Calculated properties

a free-standing (0001) film of 6 cation layers cut from hexagonal (P-3m1) La2O3, indexed on a 3.9 × 3.9 × 6.1 Å cell, 2×2 cell, bare, doped with 1 Hf for La and 1 N for O per 53 Å² cell, dopants in the second cation layer | r2SCAN+rVV10 (remark: not checked against measurements) | minimum Hf–N distance: 2.08 Å | average change in bond vectors far from the dopants: 0.03 Å
TiN (Fm-3m), F randomly substituted for N, 12.0 defects per 100 lattice sites, i.e. 24% of the N sublattice | r2SCAN on PBEsol geometries | Fermi-level DOS per atom: 0.46 states/(eV atom)
gas-phase ligand exchange Rh(acac)(cod) + SiH2Cl2 → RhH(cod) + SiHCl2OC(CH3)(CHC(CH3)(O)), acac: acetylacetonate, cod: 1,5-cyclooctadiene | PBE0-D3(BJ)//ωB97X-D3(BJ) (remark: not checked against measurements) | molar reaction enthalpy ΔrH at T = 298 K: 104.0 kJ/mol
layer of chemisorbed atomic nitrogen on stepped Ir(211), 9.6 N atoms per nm² | BEEF-vdW on rescaled rev-vdW-DF2 geometries (remark: the same calculation in rev-vdW-DF2 missed its lab check on pure metals; metastable, as a structure with two adatoms bonded lies lower) | integral adsorption energy per N atom relative to gaseous NH3 − 3/2 H2, negative if exothermic: 1.17 eV
V_Ga near the SiO2/Al0.25Ga0.75N interface on the polar faces of Al0.25Ga0.75N, 0.8 Å into the Al0.25Ga0.75N from interface 1, the metal face, (0001), of Al0.25Ga0.75N against SiO2, at a site bonded to 3 N + 1 O | r²SCAN (remark: one site in one model; includes a wider rearrangement of the stack; the same calculation in HSE06 missed its lab check) | thermodynamic charge transition level ε(+2/+1) referenced to the Al0.25Ga0.75N valence band maximum: 1.38 eV | thermodynamic charge transition level ε(+1/-2) referenced to the Al0.25Ga0.75N valence band maximum: 1.54 eV
h-BN (P63/mmc), Mg dopant on a B site next to a Mg dopant on a B site, at the measured lattice, charge -1, spin 1/2, about C1 symmetry, nucleus: Mg with 4 N at 1.89 to 2.37 Å, part of the defect, 2.0 Å from the atom with the most spin | r2SCAN on HSE06 geometries (remark: this charge is never the stable one; the isotropic part lacks core polarization) | A_iso(²⁵Mg): 5.34 MHz | b(²⁵Mg) = (A∥ − a)/2: -0.54 MHz
3-atom Mg nanocluster on the hydroxylated α-Al2O3(0001) surface carrying 15.3 bridging OH per nm², lowest-energy flat-lying configuration | r2SCAN+rVV10 (remark: the flat form isn't level) | closest Mg···Mg contact within the cluster: 3.19 Å | minimum distance to surface O atoms: 2.16 Å | cluster net charge from Bader analysis: 0.54 e | net Hirshfeld spin moment of the cluster: 0.0 Bohr magnetons | energy to detach the cluster from the support with its shape held frozen (positive if bound): 1.20 eV
SnSSe/ZrS2 stack with the upper layer slid 5/6 of the long diagonal away from AbC CaB stacking, SnSSe uppermost in Se-Sn-S order from the bottom, AbC AbC at 1/3, sites lettered bottom first, anions capitalized, common strained lattice | r2SCAN+rVV10 (remark: not checked against measurements) | total energy relative to the AbC AbC-stacked bilayer: 46.41 meV per unit cell | vertical distance between the nearest atomic planes of adjacent layers: 3.452 Å | electrostatic potential step Δφ across the slab (vacuum above minus below): -226.0 mV
the reaction PH3* → PH2* + H* on Al/Cu-terminated η2-CuAl(001) (axes b < c < a) | r2SCAN+rVV10//rev-vdW-DF2 (remark: the same calculation in rev-vdW-DF2 missed its lab check) | forward activation barrier from the adsorbed reactant: 0.65 eV | energy of the activated complex relative to the reactant in the gas phase: -0.10 eV
AlN (F-43m), in shear on (111) along [11-2], other stresses relaxed | r²SCAN | relative volume change at 1.4% shear strain: 0.0 % | relative volume change at 3.5% shear strain: 0.0 % | relative volume change at 7% shear strain: -0.2 % | relative volume change at 10.5% shear strain: -0.4 % | relative volume change at 14% shear strain: -0.7 % | relative volume change at 17.5% shear strain: -1.2 %
bare θ-TaN(0001), ending in Ta, ordered monolayer of the carboxylic acid C19H38O2 (R-COOH → RCOO* + ½ H2, R = octadecyl) | BEEF-vdW on rev-vdW-DF2 geometries (remark: not checked against measurements; the uncoated surface has a lower, rebuilt form; a small difference, which magnifies errors; at one density or more, a carboxylate has bent over, and binds through its carbon too) | incremental reaction energy per added molecule (4.48 → 5.38 nm⁻², negative if exothermic): -1.0 eV
gas-phase dissociative electron attachment e⁻ + HfCl2(OiPr) → HfCl2 + OiPr⁻ | CCSD(T)//ωB97X-D3(BJ) (remark: not checked against measurements; spin-contaminated) | thermodynamic threshold energy at 0 K: 3.56 eV
Si0.5Ge0.5(100)-(2×1), with one Cl on each dimer atom, N atom (in C8H24HfN4; bonded to 2 C and Hf; one of 3 alike) of reacted Hf(NMe2)4 (turned into C8H24ClHfN4 (with Cl from the slab, on Si)), coverage 0.82 per nm² | r2SCAN+rVV10 (remark: one random arrangement of the alloy; other products may be lower) | interatomic distance between bonded N and C atoms: 1.45 Å | interatomic distance between bonded N and Hf atoms: 2.05 Å | Δz above the uppermost heavy atom of the adsorbate-free surface: 2.7 Å
excess Ti atom in non-crystalline Mo2C, largest-void insertion with ionic relaxation, mean of the per-site values | r²SCAN (remark: a learned potential made the glass) | net atomic charge of Ti at its resting site from Bader analysis: 1.33 e | atomic volume of Ti at its relaxed site from Bader analysis: 9.0 Å³ | magnetic moment on Ti at its relaxed site: 0 Bohr magnetons | distance from Ti to its nearest neighbor at rest: 2.09 Å
rutile TiO2, clean (110) surface, ordered monolayer of the phosphonic acid C7H9O3P (R-PO(OH)2 → RPO3H* + H*, R = benzyl, H* on a surface anion), packing density 2.61 molecules/nm², 1 per supercell | optB88-vdW on rev-vdW-DF2 geometries (remark: this kind of calculation missed its lab check; sensitive to the slab's thickness; such changes were mostly too negative) | vacuum level shift ΔE_vac on coating, excluding band bending: -1.23 eV
SnSSe/SnSe2 heterobilayer (SnSSe on top, ordered S-Sn-Se from the bottom) under interlayer sliding from AbC AcB to AbC BaC stacking, stacking written from the bottom layer up, anion sites capitalized, lattice mismatch fully accommodated by strain | DFT-LDA (remark: not checked against measurements; the LDA lacks long-range dispersion) | work of separation of the AbC BaC stacked bilayer: 13.03 meV/Å²